First-principles data

r2SCAN+rVV10 predicts that a monoclinic La₃NTe₃(11-1) slab (space group #12) has a γ_surf of 0.59 J/m².

hybrid DFT (HSE06) gives monoclinic Sr₉Lu₂Bi₂Se₉ (space group #12) a calculated energy gap of 1.59 eV.

r2SCAN+U gives monoclinic W₂O₅ (space group #15) an average volume per atom of 11.8 Å^3/atom.

DFT (r2SCAN) predicts that orthorhombic Cs₄SnTe₃Se (space group #62) has a crystal density of 3.99 g/cm^3, an E_hull (compound itself excluded from the hull) of 13 meV per atom and a crystal binding energy relative to isolated atoms of 2.81 eV/atom.

r2SCAN+rVV10 predicts that tetragonal CuCd₂InSe₄ (space group #121) has a rigidity modulus of 18 GPa and a Young modulus of 49 GPa.

DFT (r2SCAN) predicts that tetragonal Au₂CrAl (space group #139) has a net spin moment of 0.00 Bohr magnetons per atom.

DFT (r2SCAN) gives hexagonal Ta₄SiS₈ (space group #194) a crystal density of 7.11 g/cm^3, an E_hull (compound itself excluded from the hull) of 64 meV per atom, a crystal binding energy relative to isolated atoms of 5.70 eV/atom and a DOS at EF of 0.32 per eV per atom.

a search for surface states (r2SCAN) predicts that Mg2B2O5 (space group P-1) has a calculated part of the energy gap Eg taken up by surface states of 1.03 eV, a calculated intrusion of filled surface bands into the bulk gap of 0.68 eV and a calculated intrusion of empty surface bands into the bulk gap of 0.35 eV.

DFT (r2SCAN) predicts that monoclinic KCa₆O₆(O₂) (space group #14) has an E_f of -2.71 eV/atom.

DFT (r2SCAN) predicts that orthorhombic LiIrPd₃Zn₃ (space group #67) has a crystal density of 10.95 g/cm^3, an E_hull (compound itself excluded from the hull) of 25 meV per atom, a crystal binding energy relative to isolated atoms of 3.67 eV/atom and a DOS at EF of 0.18 per eV per atom.

r2SCAN+rVV10 gives monoclinic Ti₂MoTe₂S₄ (space group #11) an average volume per atom of 21.6 Å^3/atom.

r2SCAN+rVV10 predicts that triclinic K₂H₂C(OH)₂ (space group #2) has an average volume per atom of 13.2 Å^3/atom.

DFT (r2SCAN) predicts that a monoclinic Fe₃Pd₈(20-5) slab (space group #12) has a work function of 4.66 eV.

DFT (r2SCAN) predicts that orthorhombic Sr₃SiO (space group #62) has a crystal density of 3.97 g/cm^3, an E_hull (compound itself excluded from the hull) of -19 meV per atom and a crystal binding energy relative to isolated atoms of 4.07 eV/atom.

DD-RSH-CAM with spin-orbit coupling predicts that trigonal Li₄Cd₂P₂Se (space group #164) has a calculated energy gap of 2.35 eV.

r2SCAN+U gives Mn2InSbO6 (space group P-1) an E_hull (compound itself excluded from the hull) of -17 meV per atom.

DFT (r2SCAN) predicts that GeSb (space group R3m) has an E_f of 0.12 eV/atom.

r2SCAN+U predicts that monoclinic GeV₂MoO₁₀ (space group #4) has a formation energy of a surface O vacancy of 2.80 eV.

an estimate of Ce³⁺'s light (r2SCAN+U ΔSCF and a learned potential's force constants) predicts that orthorhombic SrCa₃Lu₈O₁₆ (space group #31) has an estimated Stokes shift of the Ce³⁺ emission of 0.32 eV and an estimated FWHM of each of the two Ce³⁺ emission bands at 300 K of 223 meV.

DFT (r2SCAN) gives triclinic Sr₇LaIr₄Nb₄O₂₄ (space group #1) a net spin moment of 0.00 Bohr magnetons per atom.

DFT (r2SCAN) gives orthorhombic La₄GeS₂ (space group #63) a crystal density of 5.67 g/cm^3, an E_hull (compound itself excluded from the hull) of 55 meV per atom, a crystal binding energy relative to isolated atoms of 5.32 eV/atom and a DOS at EF of 0.65 per eV per atom.

DFT (r2SCAN) predicts that the (100) surface of Mg2Zn (space group Ibam) has a γ_surf of 0.91 J/m².

hybrid DFT (HSE06) gives Heusler Ni₂CuSn an E_hull (compound itself excluded from the hull) of 16 meV per atom.

rev-vdW-DF2 gives tetragonal Ta₆PdSbSe (space group #99) a crystal density of 13.61 g/cm^3, an E_hull (compound itself excluded from the hull) of 25 meV per atom and a DOS at EF of 0.56 per eV per atom.

r2SCAN+rVV10 gives tetragonal KGaSb₂ (space group #136) a calculated energy gap of 0.89 eV.

r2SCAN+rVV10 predicts that monoclinic GaTaMo₂Te₃ (space group #11) has an E_f of -0.20 eV/atom.

DFT (r2SCAN) predicts that GdIn31O48 (space group P2) has a calculated energy gap of 1.68 eV.

DFT (r2SCAN) gives V_{Zn}⁰ in monoclinic Zn₂₄Se₆S₁₇ (space group #6) (μ_Zn at the Zn-rich limit) a ΔEf of 0.50 eV.

DFT (r2SCAN) gives orthorhombic Mn₇Si₂B₆ (space group #59) a crystal density of 6.31 g/cm^3, an E_hull (compound itself excluded from the hull) of 34 meV per atom, a crystal binding energy relative to isolated atoms of 4.99 eV/atom and a DOS at EF of 0.23 per eV per atom.

r2SCAN+rVV10 predicts that tetragonal MgCdGe₂P₄ (space group #82) has a net spin moment of 0.00 Bohr magnetons per atom.

DFT (r2SCAN) predicts that ReB2-type MnB₂ has a crystal density of 5.51 g/cm^3, an E_hull (compound itself excluded from the hull) of 109 meV per atom, a crystal binding energy relative to isolated atoms of 5.41 eV/atom and a DOS at EF of 0.23 per eV per atom. Experimentally, MnB2 (P6/mmm) has a density of 5.37 g/cm³ (X-ray density).

r2SCAN+U predicts that rhombohedral Ni₁₀Ge₃O₁₆ (space group #166) (remark: the magnetic order is undecided) has a maximum local magnetic moment of 1.71 μ_B, a net magnetization of 0.33 T and an energetic preference for ferromagnetism over the lowest-lying alternative ordering of -59.3 meV per magnetic atom.